DFT results

Q: What does GGA-PBEsol give for Ce$_3$In [Pm$\bar{3}$m] (+0.75% biaxial strain in the (110) plane)?
A: The density is 8.489 g/cm³, the mean distance to the nearest neighbour is 3.308 Å, the shortest distance from In to its first shell of neighbours is 3.308 Å, the longest distance from In to its first shell of neighbours is 3.345 Å and the strain normal to the (110) plane is -0.366 %.

Task: estimate the r2SCAN+D3(BJ) result for Se$_5$S [P1] (+2% uniaxial strain along [001], other dimensions held).
Answer: energy relative to the unstrained cell 1.931 meV/atom and uniaxial stress, positive in tension 1.216 GPa

Q: What does GGA-PBE give for Li4YTaO6 [C2] (+0.8% uniaxial strain along [100])?
A: The mean electron mass is 0.85 electron masses.

Q: What does GGA-PBEsol give for Ca$_2$SiO$_4$ [P2$_1$/c]?
A: The elastic Debye temperature is 526.0 K.

Task: estimate the GGA-PBE result for KLaSn$_2$O$_6$ [P4/mmm] (+2% biaxial strain in the (110) plane).
Answer: volume 14.1 Å³ per atom

Q: What does GGA-PBEsol give for Mn$_6$MgInC$_2$ [Fm$\bar{3}$m] (spins ferromagnetic)?
A: The volume is 11.4 Å³ per atom.

Q: What does PBE+D3(BJ) give for beta-LiPb [Pm$\bar{3}$m]?
A: The calculated band gap is 0.00 eV.

Task: estimate the GGA-PBE result for BaPbV2Se6 [P-6m2] (at 4 GPa).
Answer: net moment 0.13 μB per atom

Q: What does r²SCAN give for InGa$_2$AlSb$_4$ [Pmm2] (-1% uniaxial strain along [100])?
A: The lattice constant a is 4.372 Å, the lattice constant b is 4.421 Å, the lattice constant c is 12.56 Å, the density is 5.256 g/cm³, the mean distance to the nearest neighbour is 2.683 Å and the shortest distance from In to its first shell of neighbours is 2.798 Å.

Q: What does WC give for an ultrathin sheet of InGaSSe (remark: doubtful)?
A: The electron affinity is 4.45 eV.

Q: What does GGA-PBE give for Si$_5$C$_2$Ge$_3$ [I$\bar{4}$m2] (+3% biaxial strain in the (001) plane)?
A: The calculated band gap is 0.00 eV.

Task: estimate the rev-vdW-DF2 result for CoCuTe$_3$ [C2/m].
Answer: lattice constant a 6.708 Å, lattice constant b 3.878 Å, lattice constant c 17.08 Å, density 7.621 g/cm³, mean distance to the nearest neighbour 2.581 Å and β of the conventional cell 97.62 °